- MgCa4Sr (P4/mmm): HSE06 hybrid DFT (remark: without LO-TO splitting) highest optical phonon frequency at Γ 189 cm-1